{"compound": "ordered Hf0.5Zr0.5O2", "space_group": "P-4m2, No. 115", "system": "V_O^0 center (next to 2 Zr), 24-atom host supercell, chemical potentials taken from the elemental phases", "method": "GGA-PBEsol", "defect formation energy [eV]": 6.1}
{"compound": "ordered Ge0.25Si1.75C", "space_group": "P3m1, No. 156", "system": "V_Si^0 center (site 6 of 7), 36-atom host supercell, chemical potentials taken from the elemental phases", "method": "optB88-vdW", "remark": "doubtful: it includes the strain energy of another functional's geometry", "defect formation energy [eV]": -2.6}
{"compound": "intermetallic MnCo4Ni3", "space_group": "P-4m2, No. 115", "system": "V_Ni^0 center (next to 8 Co, 2 Mn and 2 Ni), 32-atom host supercell, chemical potentials taken from the elemental phases", "method": "PET-OMat-S (machine-learned potential)", "defect formation energy [eV]": 1.9}
{"compound": "CsRbNi2Cl6 (cesium rubidium nickel chloride)", "space_group": "P-6m2, No. 187", "system": "V_Cl^0 center (site 1 of 2), 30-atom host supercell, chemical potentials taken from the elemental phases", "method": "r²SCAN", "defect formation energy [eV]": 2.7}
{"compound": "Ta3GeSi5", "space_group": "C2", "system": "neutral Ta vacancy (10-fold site), 27-atom cell, from the pure elements", "method": "GGA-PBE", "defect formation energy [eV]": 3.0}
{"compound": "ordered GaSb0.5As0.5", "space_group": "P3m1, No. 156", "system": "V_As^0 center (site 1 of 3), 36-atom host supercell, chemical potentials taken from the elemental phases", "method": "MACE-MPA-0 (machine-learned potential)", "defect formation energy [eV]": 2.5}
{"compound": "B2 CoFe", "space_group": "Pm-3m", "system": "neutral Co-on-Fe antisite, 32-atom cell, Fe-rich", "method": "SevenNet-l3i5 (machine-learned potential)", "defect formation energy [eV]": 0.2}
{"compound": "ordered Ga0.5Al0.5P", "space_group": "P1, No. 1", "system": "V_Ga^0 center (site 2 of 2), 32-atom host supercell, chemical potentials taken from the elemental phases", "method": "PET-OMat-S (machine-learned potential)", "defect formation energy [eV]": 4.6}
{"compound": "Mn3Si (manganese silicide)", "space_group": "Fm-3m, No. 225", "system": "V_Mn^0 center (next to 4 Mn and 4 Si), manganese-rich, 32 atoms/cell", "method": "GGA-PBE", "remark": "doubtful", "defect formation energy [eV]": 1.3}
{"compound": "intermetallic NbMoAl10", "space_group": "P312, No. 149", "system": "V_Al^0 center (site 3 of 5), 36-atom host supercell, chemical potentials taken from the elemental phases", "method": "GGA-PBEsol", "defect formation energy [eV]": 2.1}
{"compound": "Al2PSb", "space_group": "P-4m2", "system": "neutral P vacancy, 32-atom cell, from the pure elements", "method": "GGA-PBEsol", "remark": "doubtful: it includes the strain energy of another functional's geometry", "defect formation energy [eV]": 3.7}
{"compound": "ordered W0.5Mo0.5N", "space_group": "P3m1, No. 156", "system": "V_Mo^0 center (site 1 of 2), 32-atom host supercell, chemical potentials taken from the elemental phases", "method": "GGA-PBE", "defect formation energy [eV]": 0.4}
{"compound": "InGaO3 (indium gallium oxide)", "space_group": "R3c, No. 161", "system": "In_Ga^0 center, 40-atom host supercell, chemical potentials taken from the elemental phases", "method": "GGA-PBEsol", "defect formation energy [eV]": 1.0}
{"compound": "ordered In0.5Ga0.5As", "space_group": "P1, No. 1", "system": "In_Ga^0 center (site 1 of 3), 24-atom host supercell, chemical potentials taken from the elemental phases", "method": "GGA-PBEsol", "defect formation energy [eV]": 0.3}
{"compound": "HfWO5 (hafnium tungsten oxide)", "space_group": "Pmc2_1, No. 26", "system": "Li_i^0 center, 28-atom host supercell, chemical potentials taken from the elemental phases", "method": "r²SCAN", "remark": "doubtful: it includes the strain energy of another functional's geometry", "defect formation energy [eV]": -0.9}
{"compound": "GaAl4Sb5", "space_group": "Cm", "system": "neutral Al vacancy (site 1 of 4), 30-atom cell, from the pure elements", "method": "LDA", "remark": "doubtful: it includes the strain energy of another functional's geometry", "defect formation energy [eV]": 3.0}
{"compound": "rocksalt LaAs", "space_group": "Fm-3m, No. 225", "system": "V_La^0 center, lanthanum-rich, 32 atoms/cell", "method": "GGA-PBEsol", "remark": "doubtful: it includes the strain energy of another functional's geometry", "defect formation energy [eV]": 6.7}
{"compound": "InGa5Te6", "space_group": "Cm", "system": "neutral Ga vacancy (site 5 of 5), 36-atom cell, from the pure elements", "method": "optB88-vdW", "remark": "doubtful: it includes the strain energy of another functional's geometry", "defect formation energy [eV]": 1.9}
{"compound": "Sn2GeSiO8", "space_group": "Cmmm, No. 65", "system": "V_Sn^0 center, 24-atom host supercell, chemical potentials taken from the elemental phases", "method": "revPBE", "remark": "doubtful: it includes the strain energy of another functional's geometry", "defect formation energy [eV]": 9.0}
{"compound": "ordered CdS0.75Se0.25", "space_group": "Pmm2, No. 25", "system": "V_Cd^0 center (next to 4 S), 32-atom host supercell, chemical potentials taken from the elemental phases", "method": "r²SCAN", "defect formation energy [eV]": 4.5}
{"compound": "VTaNbC3", "space_group": "P3m1", "system": "neutral Ta-on-Nb antisite, 24-atom cell, from the pure elements", "method": "LDA", "remark": "doubtful: it includes the strain energy of another functional's geometry", "defect formation energy [eV]": -0.3}
{"compound": "W2MoS6 (tungsten molybdenum sulfide)", "system": "V_S^0 center (next to 3 W) in a sheet, 27-atom host supercell, chemical potentials taken from the elemental phases", "method": "GGA-PBEsol", "defect formation energy [eV]": 3.0}
{"compound": "Ti4IrNi3Si4 (titanium iridium nickel silicide)", "space_group": "Pm, No. 6", "system": "V_Ni^0 center (site 1 of 3), 24-atom host supercell, chemical potentials taken from the elemental phases", "method": "MACE-MPA-0 (machine-learned potential)", "defect formation energy [eV]": 2.2}
{"compound": "Ge3C", "space_group": "P3m1", "system": "neutral Ge vacancy (site 2 of 6), 32-atom cell, Ge-rich", "method": "PBE+D3(BJ)", "remark": "doubtful: it includes the strain energy of another functional's geometry", "defect formation energy [eV]": -1.0}